Simulation summary

low-density amorphous InGaZnO4 (4.75 g/cm³), O atom (bonded to 3 In and 1 Ga at 1.87 to 2.25 Å), defect-free, quenched sample 4 by r²SCAN (remark: such values missed their lab check; a learned potential made the glass) -> ¹⁷O quadrupole coupling C_Q (eQV_zz/h) 2.36 MHz, electric field gradient asymmetry parameter 0.69
gaseous ZrCl2(OH), name: dichloro(hydroxo)zirconium by r2SCAN-D4//ωB97X-D3(BJ) (remark: not checked against measurements) -> vertical ionisation energy (VIE) 7.56 eV, adiabatic ionization potential 7.32 eV, vertical electron affinity 0.67 eV, adiabatic electron affinity (AEA) 0.82 eV, vertical electron detachment energy of the anion 1.04 eV
SiClI* → SiCl* + I* on the Si-terminated NbSi2(10-12) surface by harmonic transition-state theory on optB88-vdW//rev-vdW-DF2 (remark: the same calculation in rev-vdW-DF2 missed its lab check on barriers; the saddle has no imaginary mode on a rigid slab; the surface itself rearranges) -> log10 of the forward rate constant in s⁻¹ at 200 °C 12.7, log10 of the forward rate constant in s⁻¹ at 300 °C 12.6, log10 of the forward rate constant in s⁻¹ at 400 °C 12.6, log10 of the reverse rate coefficient in s⁻¹ per surface site at 300 °C, for unit coverages of the reacting species 4.9
interstitial O in amorphous In-Zn oxide (In:Zn = 1:1), at a site where it rests at charge 0 as a peroxide ion, with O bonded to Zn at 1.96 Å, In at 2.13 Å, and O bonded to Zn at 1.92 Å, In at 2.35 Å, Fermi level at the conduction band minimum, against ½O2 by DD-PBE0 (remark: a learned potential made the glass; not checked against measurements, and a related check on crystals missed; a single hole may be bound too weakly; one site in one model; a lower form of another sort isn't counted) -> formation energy at charge -1 0.19 eV